HfO₂ (Pca2₁) doped with C at 3.12% of the cation sublattice, no applied stress, random alloy modelled by one Hf₃₁CO₆₄ SQS, single-domain, axis convention: 1 the longest axis, 3 parallel to P on the fluorite-referenced branch / PBEsol (remark: not checked against measurements) / C11: 370 GPa / C22: 376 GPa / C33: 381 GPa / C23: 127 GPa / C13: 116 GPa / C12: 141 GPa
HfO₂ (Pca2₁) doped with Ce at 6.25% of the cation sublattice, (001) thin film under 0% epitaxial strain, equal biaxial, one Hf₃₀Ce₂O₆₄ SQS supercell, single-domain, Cartesian 1 along the longest lattice vector of the polar cell, 3 along +P with fluorite as the zero of polarization / r2SCAN (remark: not checked against measurements) / C11: 370 GPa / C22: 406 GPa / C33: 399 GPa / C23: 135 GPa / C13: 111 GPa / C12: 145 GPa
polar orthorhombic (space group No. 29) Hf₀.₅Zr₀.₅O₂ co-substituted with La (3.12% of cation sites) and Ga (3.12% of cation sites) plus compensating O-site vacancies (1.56% of O sites), no applied stress, random alloy modelled by one Hf₁₅Zr₁₅LaGaO₆₃ SQS, single-domain, axis convention: 1 the longest axis, 3 parallel to P on the fluorite-referenced branch / r²SCAN+rVV10 (remark: not checked against measurements) / C11: 363 GPa / C22: 355 GPa / C33: 349 GPa / C23: 111 GPa / C13: 103 GPa / C12: 138 GPa
w-GaN:Sc with Sc at 41.7% of cation sites, σ = 0, monodomain, single SQS configuration, Ga₂₈Sc₂₀N₄₈ / r2SCAN (remark: not checked against measurements) / C11: 273 GPa / C12: 138 GPa / C13: 125 GPa / C33: 205 GPa / C44: 76 GPa
Li-Ti co-doped wurtzite GaN with 2.08% Li and 4.17% Ti on the cation sites, σ = 0, monodomain, single SQS configuration, Ga₄₅Ti₂LiN₄₈ / LDA (remark: not checked against measurements) / C11: 348 GPa / C12: 137 GPa / C13: 104 GPa / C33: 379 GPa / C44: 91 GPa
Be-Hf co-doped wurtzite AlN with 12.5% Be and 12.5% Hf on the cation sites, σ = 0, monodomain, single SQS configuration, Al₃₆Be₆Hf₆N₄₈ / r²SCAN+rVV10 (remark: not checked against measurements) / C11: 348 GPa / C12: 146 GPa / C13: 128 GPa / C33: 284 GPa / C44: 112 GPa
Hf₀.₅Zr₀.₅O₂ (Pca2₁), (101) thin film under +2% epitaxial strain, equal biaxial, one Hf₁₆Zr₁₆O₆₄ SQS supercell, single-domain, Cartesian 1 along the longest lattice vector of the polar cell, 3 along +P with fluorite as the zero of polarization / PBEsol (remark: not checked against measurements) / C11: 318 GPa / C22: 383 GPa / C33: 368 GPa / C23: 117 GPa / C13: 91 GPa / C12: 109 GPa
Al-doped, O-deficient Pca2_1 HfO₂ with Al on 6.25% of cation sites and O vacancies on 1.56% (charge-compensating) plus 1.56% (uncompensated) of the O sites, no applied stress, random alloy modelled by one Hf₃₀Al₂O₆₂ SQS, single-domain, axis convention: 1 the longest axis, 3 parallel to P on the fluorite-referenced branch / LDA (remark: not checked against measurements) / C11: 388 GPa / C22: 401 GPa / C33: 401 GPa / C23: 141 GPa / C13: 128 GPa / C12: 159 GPa
w-GaN:B with B at 16.7% of cation sites, (0001) film, biaxial strain ε = -1%, one Ga₄₀B₈N₄₈ quasirandom cell, no domain walls / LDA (remark: not checked against measurements) / C11: 431 GPa / C12: 163 GPa / C13: 108 GPa / C33: 399 GPa / C44: 108 GPa
wurtzite Zn0.67Mg0.33O with Ti on 2.08% of the cation sites and compensating vacancies on 2.08% of the cation sites, stress-free, one quasi-random Zn30Mg16TiO48 cell, single domain / PBEsol (remark: not checked against measurements) / C11: 186 GPa / C12: 109 GPa / C13: 94 GPa / C33: 162 GPa / C44: 39 GPa
HfO₂ (Pca2₁) doped with Ti at 6.25% of the cation sublattice, (111) thin film under 0% epitaxial strain, equal biaxial, one Hf₃₀Ti₂O₆₄ SQS supercell, single-domain, Cartesian 1 along the longest lattice vector of the polar cell, 3 along +P with fluorite as the zero of polarization / r²SCAN+rVV10 (remark: not checked against measurements) / C11: 379 GPa / C22: 409 GPa / C33: 400 GPa / C23: 127 GPa / C13: 103 GPa / C12: 141 GPa
wurtzite AlN with Ca on 12.5% of the cation sites and compensating vacancies on 4.17% of the N sites, stress-free, one quasi-random Al42Ca6N46 cell, single domain / r²SCAN+rVV10 (remark: not checked against measurements) / C11: 297 GPa / C12: 121 GPa / C13: 103 GPa / C33: 281 GPa / C44: 97 GPa
polar orthorhombic (Pca21) Hf0.5Zr0.5O2 with Mg on 3.12% of the cation sites and compensating vacancies on 1.56% of the O sites, (001) film at -3% biaxial strain, one quasi-random Zr16Hf15MgO63 cell, single domain, axis 1 the long one and 3 along the polarization as counted from fluorite / r²SCAN+rVV10 (remark: not checked against measurements) / C11: 462 GPa / C22: 396 GPa / C33: 435 GPa / C23: 166 GPa / C13: 148 GPa / C12: 222 GPa
wurtzite AlN with Y on 25% of the cation sites, with the dopants filling whole columns along c, stress-free, Al36Y12N48 cell, single domain / HSE06 (remark: not checked against measurements) / C11: 280 GPa / C12: 136 GPa / C13: 108 GPa / C33: 280 GPa / C44: 91 GPa
vacancy-compensated Gd-doped Pca2₁ ZrO₂, Gd on 6.25% of cation sites and vacancies on 1.56% of O sites, (001) thin film under +2% epitaxial strain, equal biaxial, one Zr₃₀Gd₂O₆₃ SQS supercell, single-domain, Cartesian 1 along the longest lattice vector of the polar cell, 3 along +P with fluorite as the zero of polarization / LDA (remark: not checked against measurements) / C11: 308 GPa / C22: 360 GPa / C33: 344 GPa / C23: 121 GPa / C13: 107 GPa / C12: 110 GPa
wurtzite GaN with In on 33.3% of the cation sites, (0001) film at -3% biaxial strain, one quasi-random Ga32In16N48 cell, single domain / r²SCAN+rVV10 (remark: not checked against measurements) / C11: 341 GPa / C12: 165 GPa / C13: 114 GPa / C33: 390 GPa / C44: 69 GPa
polar orthorhombic (space group No. 29) Hf₀.₅Zr₀.₅O₂ co-substituted with Y (6.25% of cation sites) and Gd (6.25% of cation sites) plus compensating O-site vacancies (3.12% of O sites), no applied stress, random alloy modelled by one Hf₁₄Zr₁₄Y₂Gd₂O₆₂ SQS, single-domain, axis convention: 1 the longest axis, 3 parallel to P on the fluorite-referenced branch / PBEsol (remark: not checked against measurements) / C11: 317 GPa / C22: 363 GPa / C33: 366 GPa / C23: 129 GPa / C13: 113 GPa / C12: 141 GPa
Mg-Zr co-doped wurtzite AlN with 8.33% Mg and 8.33% Zr on the cation sites, (0001) film, biaxial strain ε = +3%, one Al₄₀Mg₄Zr₄N₄₈ quasirandom cell, no domain walls / r2SCAN (remark: not checked against measurements) / C11: 309 GPa / C12: 104 GPa / C13: 110 GPa / C33: 218 GPa / C44: 122 GPa
Mg-Si co-doped wurtzite Al₀.₆₇Sc₀.₃₃N with 4.17% Mg and 4.17% Si on the cation sites, σ = 0, monodomain, single SQS configuration, Al₂₈Sc₁₆Si₂Mg₂N₄₈ / r²SCAN+rVV10 (remark: not checked against measurements) / C11: 305 GPa / C12: 147 GPa / C13: 133 GPa / C33: 204 GPa / C44: 99 GPa
polar orthorhombic ZrO₂ (space group Pca2_1) with 12.5% of the cations replaced by La and 12.5% by Nb, no applied stress, random alloy modelled by one Zr₂₄La₄Nb₄O₆₄ SQS, single-domain, axis convention: 1 the longest axis, 3 parallel to P on the fluorite-referenced branch / PBEsol (remark: not checked against measurements; the polar phase is strongly distorted) / C11: 184 GPa / C22: 319 GPa / C33: 300 GPa / C23: 112 GPa / C13: 54 GPa / C12: 75 GPa
polar orthorhombic (Pca21) Hf0.75Zr0.25O2 with uncompensated vacancies on 4.69% of the O sites, stress-free, one quasi-random Hf24Zr8O61 cell, single domain, axis 1 the long one and 3 along the polarization as counted from fluorite / r2SCAN (remark: not checked against measurements) / C11: 367 GPa / C22: 389 GPa / C33: 370 GPa / C23: 126 GPa / C13: 109 GPa / C12: 145 GPa
O-deficient orthorhombic Pca2_1 ZrO₂ with uncompensated vacancies on 3.12% of the O sites, Zr₃₂O₆₂ supercell, 0% biaxial strain in the (111) film plane, monodomain, long axis in direction 1 and fluorite-referenced polarization in direction 3 / PBEsol (remark: not checked against measurements) / C11: 362 GPa / C22: 358 GPa / C33: 324 GPa / C23: 117 GPa / C13: 111 GPa / C12: 149 GPa
Zn-Hf co-doped wurtzite GaN with 16.7% Zn and 16.7% Hf on the cation sites, (0001) film, biaxial strain ε = 0%, one Ga₃₂Zn₈Hf₈N₄₈ quasirandom cell, no domain walls / r2SCAN (remark: not checked against measurements) / C11: 296 GPa / C12: 133 GPa / C13: 112 GPa / C33: 274 GPa / C44: 78 GPa
vacancy-compensated Y-doped Pca2₁ HfO₂, Y on 12.5% of cation sites and vacancies on 3.12% of O sites, (111) thin film under +2% epitaxial strain, equal biaxial, one Hf₂₈Y₄O₆₂ SQS supercell, single-domain, Cartesian 1 along the longest lattice vector of the polar cell, 3 along +P with fluorite as the zero of polarization / r2SCAN (remark: not checked against measurements) / C11: 176 GPa / C22: 338 GPa / C33: 352 GPa / C23: 94 GPa / C13: 34 GPa / C12: 54 GPa